Simulation summary

Calculations on a (100)-oriented surface of Sn₂Rh₂Sr (P4/nmm, #129) (9.0 Å film) with LDA (remark: doubtful: it includes the strain energy of another functional's geometry) yield a surface energy σ of 1.17 J/m².
With LDA, we obtain for BiSn₅Mg₆ (C2/m, #12) a N(E) within ~0.4 eV of E_F of 0.392 states/eV per atom.
With rMS-RPBEl, we obtain for AgW₄ (I4/m, #87) a N(E) within ~0.4 eV of E_F of 0.769 states/eV per atom.
Calculations on AuAsTe (P21/c) with PBEsol yield a ΔH_f of 0.01 eV per atom.
Calculations on a Se dopant on an Ag site (5-fold site) in Ag₆SiSO₈ (I4₁/amd, #141) (1 in 12) with N12 (remark: doubtful: it includes the strain energy of another functional's geometry) yield a ΔE_sub of 0.46 eV.
With r2SCAN, we obtain for an O dopant on a B site in Pt₆Ba₂BGe (R3̄m, #166) (1 in 4) (remark: doubtful) a ΔE_sub of -0.10 eV.
Calculations on ScO2 (C2/m) with PBEsol yield an average volume per atom of 10.4 Å³ per atom.
Calculations on SnGe3Se8 (C2) with HSE06 yield an average volume per atom of 29.9 Å³ per atom.
With r²SCAN+rVV10, we obtain for a (001)-oriented surface of NiRh₂ (Pmmn, #59) (15.5 Å film) a surface energy σ of 2.84 J/m².
With PET-OMat-S (machine-learned potential), we obtain for a (110)-oriented surface of InPtMg (F4̄3m, #216) (13.4 Å film) a surface energy σ of 0.78 J/m².
With evGW0@r²SCAN, we obtain for a Hf dopant on a Mg site in MgC₂ (magnesium acetylide) (P4₂/mnm, #136) (1 in 16) a theoretical maximum gap around the Fermi energy of 2.548 eV and a theoretical highest occupied to lowest unoccupied eigenvalue gap of 1.548 eV.
With r2SCAN, we obtain for an As dopant on a Se site (site 4 of 6) in a sheet of WZrPdSe₆ (1 in 18) a N(E) within ~0.4 eV of E_F of 0.255 states/eV per atom.
With HSE06, we obtain for CdHg3ZnTe5 (R3m) a theoretical band gap of 0.42 eV.
With HSE06, we obtain for a (110)-oriented surface of Cu₂Co (P2/m, #10) (8.5 Å film) (remark: doubtful: the cells may be in different spin or electronic states, so their differences needn't come from the stated change) a N(E) within ~0.2 eV of E_F of 0.267 states/eV per atom, a spin polarization near the Fermi level of -17.36 % and a largest local spin magnetic moment μ_spin of 2.020 μB.
With r²SCAN+rVV10, we obtain for CdPb₂S₂Se (P1, #1) a m_e* of 0.23 m_0.
Calculations on a Sb dopant on a Ge site in Ta₂HfGe₂ (P4/mbm, #127) (1 in 12) with r2SCAN yield an a-axis length of 7.014 Å, a lattice parameter c of 3.531 Å, a mean distance between the dopant and its 9 nearest neighbours of 2.796 Å and an atomic volume change ΔΩ/Ω_0 of 1.716 %.
With rVV10, we obtain for a neutral Se-on-Bi antisite (6-fold site) in Bi4Se2S (R-3m) (28-atom cell) a N(E) within ~0.4 eV of E_F of 0.258 states/eV per atom.
With r²SCAN+rVV10, we obtain for a neutral missing Zn atom (next to 2 Ag and 10 Zn) in Zn₅Ag (P6̄2m, #189) (36-atom cell) a N(E) within ~0.4 eV of E_F of 0.188 states/eV per atom.
With HSE06, we obtain for Ca₄As₂ClI (C2/m, #12) a theoretical band gap of 2.28 eV.
With MACE-MPA-0+D3(BJ) (machine-learned potential), we obtain for a (001)-oriented surface of Ba₂PN₃ (P1̄, #2) (18.8 Å film) a surface energy σ of 0.95 J/m².
Calculations on BSF (P2₁/m, #11) with r²SCAN+D3(BJ) yield an a-axis length of 4.937 Å, a cell length b of 3.068 Å and a lattice parameter c of 5.999 Å.
Calculations on MoTi₂P₂ (P4/mbm, #127) with r2SCAN yield a c33 of 289.2 GPa, a c44 of 120.9 GPa, a Poisson's ratio ν_H in the Hill approximation of 0.251, a v_L (polycrystal) of 7.363 km s⁻¹, an aggregate shear-wave velocity V_S of 4.244 km s⁻¹ and a Debye temperature Θ_D from the average sound velocity of 580.7 K.
Calculations on a (112̄0)-oriented surface of WTa₃C₃ (R3m, #160) (7.7 Å film) with v2-sregTM yield a workfunction of 4.15 eV.
Calculations on a (010)-oriented surface of ZnCaBa (C2/m, #12) (6.7 Å film) with PBEsol yield a workfunction of 2.55 eV.
With HSE06, we obtain for a neutral Br-on-Cl antisite defect in RbBrCl₂ (R3̄m, #166) (48-atom cell) a theoretical maximum gap around the Fermi energy of 3.557 eV and a theoretical highest occupied to lowest unoccupied eigenvalue gap of 3.557 eV.
Calculations on a neutral missing Al atom in Al₃NiRhIrZr₃ (P3, #143) (27-atom cell, from the pure elements) with PBEsol yield an E_form of 2.94 eV.
With PBEsol+DMFT, we obtain for NiCo₈Zr₃ (Cm, #8) a maximum dynamically screened moment of a d shell in the paramagnetic state of 0.521 μB and a largest instantaneous d-electron local moment of 1.527 μB.
Calculations on a Hg dopant on a Ga site (site 2 of 3) in AlGaO₃ (Cm, #8) (1 in 9) with r2SCAN yield a ΔE_sub of 5.50 eV.
With LDA (VWN), we obtain for CoFe₅Mn₂ (P3m1, #156) a N(E) within ~0.4 eV of E_F of 1.295 states/eV per atom.
With GAM, we obtain for the (100) surface of LaPd5Ag2 (I4/mmm) (10.4 Å film) a workfunction of 4.00 eV.
Calculations on the neutral O self-interstitial in InAgGeO₄ (I4̄, #82) (28-atom cell, from the pure elements) with SOGGA11 (remark: doubtful: it includes the strain energy of another functional's geometry) yield an E_form of 1.62 eV.
Calculations on a (100)-oriented surface of VAgBaTe₃ (P2₁/m, #11) (7.8 Å film) with r2SCAN yield a surface energy σ of 0.47 J/m².